Computed values

Experimentally, Fe2TiO5 (Cmcm) has a band gap of 2.2 eV. Within r2SCAN+U, Fe2TiO5 (space group P1, no. 1) is found to have a calculated band gap Eg of 2.37 eV. Within r²SCAN, Fe2Rh6Pt (space group C2/m, no. 12) is found to have a calculated band gap Eg of 0.00 eV. Ca3SeS2 (space group P-3m1, no. 164) was studied in HSE, where its calculated band gap Eg equals 3.11 eV. RbInSnAs2 (space group C2/m, no. 12) was studied in HSE, where its calculated band gap Eg equals 0.45 eV. Within HSE, CaYPdGa (space group F-43m) is found to have a calculated band gap Eg of 0.00 eV. Rb2BaOsO4 (space group I-4) was studied in HSE, where its calculated band gap Eg equals 1.54 eV. Fr3Cl2F (space group P-3m1) was studied in HSE, where its calculated band gap Eg equals 5.67 eV. C8H9NO (space group P-1, no. 2) was studied in HSE, where its calculated band gap Eg equals 4.39 eV.